DFT results

Mn3SnN (space group R-3m) (at 8 GPa) was studied in PBE, where its change in volume equals -9.185 %. Ba2TaZrO6 (space group P4/mmm) (at 2.5 GPa) was studied in PBEsol, where its change in volume equals -1.360 %. InAl5N3As3 (space group P3m1) (at 8 GPa) was studied in PBE+D3(BJ), where its change in volume equals -9.023 %. Within PBEsol, the strontium tin zirconium oxide Sr₂SnZrO₆ (space group P4/mmm) (at 6 GPa) is found to have a change in volume of -3.365 %. the zinc tin oxide ZnSn₃O₄ (space group P4mm) (at 1.5 GPa) was studied in PBE+D3(BJ), where its change in volume equals -4.563 %. ordered Ge₀.₂₅Si₀.₇₅ (space group R3m) (at 0.5 GPa) was studied in PBE, where its change in volume equals -0.602 %. Ge₂VBiS₅ (space group P3m1) (at 3 GPa) was studied in rVV10, where its change in volume equals -5.210 %. the strontium aluminum zirconium oxide SrAl₂ZrO₆ (space group P4/mmm) (at 6 GPa) was studied in PBEsol, where its change in volume equals -2.691 %. Within PBEsol, TaNb4VN6 (space group P4/mmm) (at 2.5 GPa) is found to have a change in volume of -0.745 %. alpha-Ga₂O₃ (space group R-3c) (at 1.5 GPa) was studied in PBEsol, where its change in volume equals -0.662 %. Within r2SCAN, the titanium molybdenum aluminum carbide Ti₃Mo₃Al₂C₄ (space group P-3m1) (at 4 GPa) is found to have a change in volume of -1.938 %. Ca2N (space group R-3m) (at 4.5 GPa) was studied in PBE, where its change in volume equals -10.47 %. RuNiSi4 (space group R-3m) (at 3 GPa) was studied in PBEsol, where its change in volume equals -1.740 %. Pb2CO3Br2 (space group P4/mbm) (at 2.5 GPa) was studied in r2SCAN, where its change in volume equals -4.882 %. Al₂NCl (space group P3m1) (at 2 GPa) was studied in rVV10, where its change in volume equals -7.740 %. Be₂RuPt intermetallic (space group P4/mmm) (at 6 GPa) was studied in PBEsol, where its change in volume equals -2.365 %. the lead hafnium tin oxide Pb₃HfSn₂O₉ (space group P4/mmm) (at 5 GPa) was studied in PBE, where its change in volume equals -3.004 %. Within PBEsol, the hafnium zirconium niobium oxide HfZr₂NbO₈ (space group P-4m2) (at 12 GPa) is found to have a change in volume of -5.083 %. Within PBE+D3(BJ), the tungsten molybdenum rhenium selenide W₂MoReSe₈ (space group P3m1) (at 2 GPa) is found to have a change in volume of -3.431 %. AlB3N4 (space group P-6m2) (at 4 GPa) was studied in PBE+D3(BJ), where its change in volume equals -9.491 %. 14H-SiC (at 5 GPa) was studied in PBEsol, where its change in volume equals -2.133 %. Within LDA, Pb₅C₄Ge (space group R3m) (at 6 GPa) is found to have a change in volume of -6.147 %. Within rVV10, ordered Ge₁.₅Si₀.₅C (space group P3m1) (at 3 GPa) is found to have a change in volume of -4.544 %. In₃Te₂S (space group I4/mmm) (at 6 GPa) was studied in r2SCAN, where its change in volume equals -9.324 %.